Simulation summary

alpha-aluminum oxide, Ge–vacancy complex (Ge(Al)–V(O)), net spin moment: 0 μB for charge +1, 1 μB for charge 0 by DFT-HSE06 (remark: such values missed their lab check) → energy released on relaxing charge state +1 from the equilibrium geometry of charge state 0 to its own 1.31 eV, Huang-Rhys parameter for charge state +1, from the relaxed geometry of charge state 0 19, effective harmonic phonon energy of the q = +1 potential energy curve in the +1/0 configuration coordinate diagram 60 meV, energy released on relaxing charge state 0 from the equilibrium geometry of charge state +1 to its own 1.36 eV, Huang-Rhys parameter for charge state 0, from the relaxed geometry of charge state +1 20, effective harmonic phonon energy of the q = 0 potential energy curve in the +1/0 configuration coordinate diagram 59 meV
silicon-I, Ge–Fe complex (Ge(Si)–Fe(i)), net spin moment: 3 μB for charge +1, 2 μB for charge 0 by DFT-r2SCAN (remark: the pair isn't bound at some charges; such values missed their lab check) → energy released on relaxing charge state +1 from the equilibrium geometry of charge state 0 to its own 0.08 eV, Huang-Rhys parameter for charge state +1, from the relaxed geometry of charge state 0 3.3, effective harmonic phonon energy of the q = +1 potential energy curve in the +1/0 configuration coordinate diagram 24 meV, energy released on relaxing charge state 0 from the equilibrium geometry of charge state +1 to its own 0.08 eV, Huang-Rhys parameter for charge state 0, from the relaxed geometry of charge state +1 3.2, effective harmonic phonon energy of the q = 0 potential energy curve in the +1/0 configuration coordinate diagram 25 meV
wurtzite cadmium selenide, Cd-site Pd (Pd(Cd)) by DFT-HSE06 (remark: unreliable, as a larger cell changes the relaxation energy greatly) → lattice relaxation energy for hole capture by the -1 charge state 0.24 eV, average vibrational quantum for hole capture by a center of charge -1 18 meV
monoclinic ZrO2 (P21/c), N on O's site, on the O site with 3 Zr neighbours at a mean 2.09 Å, net spin 1 μB at charge 0 and 0 μB at charge -1, in a metastable form at charge -1 by DFT-HSE06 (remark: one charge is never the lowest (negative U); such values missed their lab check) → energy released on relaxing charge state 0 from the equilibrium geometry of charge state -1 to its own 1.15 eV, Huang-Rhys parameter for charge state 0, from the relaxed geometry of charge state -1 26, effective harmonic phonon energy of the q = 0 potential energy curve in the 0/-1 configuration coordinate diagram 39 meV, energy released on relaxing charge state -1 from the equilibrium geometry of charge state 0 to its own 1.16 eV, Huang-Rhys parameter for charge state -1, from the relaxed geometry of charge state 0 25, effective harmonic phonon energy of the q = -1 potential energy curve in the 0/-1 configuration coordinate diagram 41 meV
monoclinic HfO2 (P21/c), interstitial H next to interstitial O, net spin 1 μB at charge -2 and 0 μB at charge -3, in a metastable form at charge -3 by HISS (remark: one charge is never the lowest (negative U); the pair isn't bound at some charges; from an extrapolated curve; such values missed their lab check) → energy released on relaxing charge state -3 from the equilibrium geometry of charge state -2 to its own 3.50 eV
zincblende gallium(III) arsenide, Zn–vacancy complex (Zn(Ga)–V(As)), total spin moment of 1 μB in the +1 charge state and 0 μB in the 0 charge state, with a metastable structure in the 0 charge state by DFT-HSE06 (remark: one charge is never the lowest (negative U); such values missed their lab check) → energy released on relaxing charge state 0 from the equilibrium geometry of charge state +1 to its own 0.74 eV
wurtzite zinc(II) oxide (#186), Mg–vacancy complex (Mg(Zn)–V(O)), net spin moment: 1 μB for charge +1, 0 μB for charge 0 by HISS (remark: one charge is never the lowest (negative U); the pair isn't bound at some charges; such values missed their lab check) → energy released on relaxing charge state +1 from the equilibrium geometry of charge state 0 to its own 1.30 eV, Huang-Rhys parameter for charge state +1, from the relaxed geometry of charge state 0 69, effective harmonic phonon energy of the q = +1 potential energy curve in the +1/0 configuration coordinate diagram 17 meV, energy released on relaxing charge state 0 from the equilibrium geometry of charge state +1 to its own 1.20 eV, Huang-Rhys parameter for charge state 0, from the relaxed geometry of charge state +1 49, effective harmonic phonon energy of the q = 0 potential energy curve in the +1/0 configuration coordinate diagram 21 meV
β-Si3N4 (P63/m), P on Si's site next to interstitial O, net spin 1 μB at charge -2 and 0 μB at charge -3, in a metastable form at charge -2 by HISS (remark: it has rearranged away from the named sites; one charge is never the lowest (negative U); such values missed their lab check) → energy released on relaxing charge state -2 from the equilibrium geometry of charge state -3 to its own 1.27 eV, Huang-Rhys parameter for charge state -2, from the relaxed geometry of charge state -3 21, effective harmonic phonon energy of the q = -2 potential energy curve in the -2/-3 configuration coordinate diagram 54 meV, energy released on relaxing charge state -3 from the equilibrium geometry of charge state -2 to its own 1.51 eV, Huang-Rhys parameter for charge state -3, from the relaxed geometry of charge state -2 24, effective harmonic phonon energy of the q = -3 potential energy curve in the -2/-3 configuration coordinate diagram 58 meV
rutile titania, Ti-site Re (Re(Ti)), net spin moment: 0 μB for charge +3, 1 μB for charge +2 by DD-r2SCAN (remark: depends on the cell's size; such values missed their lab check) → energy released on relaxing charge state +3 from the equilibrium geometry of charge state +2 to its own 0.99 eV, Huang-Rhys parameter for charge state +3, from the relaxed geometry of charge state +2 24, effective harmonic phonon energy of the q = +3 potential energy curve in the +3/+2 configuration coordinate diagram 35 meV, energy released on relaxing charge state +2 from the equilibrium geometry of charge state +3 to its own 0.96 eV, Huang-Rhys parameter for charge state +2, from the relaxed geometry of charge state +3 25, effective harmonic phonon energy of the q = +2 potential energy curve in the +3/+2 configuration coordinate diagram 32 meV
bixbyite scandia, O-site N (N(O)), net spin moment: 1 μB for charge 0, 0 μB for charge -1 by DFT-HSE06 (remark: such values missed their lab check) → energy released on relaxing charge state 0 from the equilibrium geometry of charge state -1 to its own 1.13 eV, Huang-Rhys parameter for charge state 0, from the relaxed geometry of charge state -1 20, effective harmonic phonon energy of the q = 0 potential energy curve in the 0/-1 configuration coordinate diagram 50 meV, energy released on relaxing charge state -1 from the equilibrium geometry of charge state 0 to its own 1.19 eV, Huang-Rhys parameter for charge state -1, from the relaxed geometry of charge state 0 20, effective harmonic phonon energy of the q = -1 potential energy curve in the 0/-1 configuration coordinate diagram 55 meV
wurtzite gallium(III) nitride, interstitial Ta (Ta(i)), total spin moment of 1 μB in the +2 charge state and 0 μB in the +1 charge state, with a metastable structure in the +1 charge state by DFT-HSE06 (remark: the same atoms are lower as another defect; a lower electronic state was found; such values missed their lab check) → energy released on relaxing charge state +2 from the equilibrium geometry of charge state +1 to its own 0.61 eV, Huang-Rhys parameter for charge state +2, from the relaxed geometry of charge state +1 26, effective harmonic phonon energy of the q = +2 potential energy curve in the +2/+1 configuration coordinate diagram 19 meV, energy released on relaxing charge state +1 from the equilibrium geometry of charge state +2 to its own 0.75 eV, Huang-Rhys parameter for charge state +1, from the relaxed geometry of charge state +2 29, effective harmonic phonon energy of the q = +1 potential energy curve in the +2/+1 configuration coordinate diagram 23 meV
4H-silicon carbide, P–vacancy complex (P(C)–V(C)), hexagonal–hexagonal C site pair, spin magnetic moment per defect of 1 μB at charge 0 and 0 μB at charge -1 by HISS (remark: one charge is never the lowest (negative U); such values missed their lab check) → energy released on relaxing charge state 0 from the equilibrium geometry of charge state -1 to its own 0.72 eV, Huang-Rhys parameter for charge state 0, from the relaxed geometry of charge state -1 23, effective harmonic phonon energy of the q = 0 potential energy curve in the 0/-1 configuration coordinate diagram 29 meV, energy released on relaxing charge state -1 from the equilibrium geometry of charge state 0 to its own 0.82 eV, Huang-Rhys parameter for charge state -1, from the relaxed geometry of charge state 0 22, effective harmonic phonon energy of the q = -1 potential energy curve in the 0/-1 configuration coordinate diagram 34 meV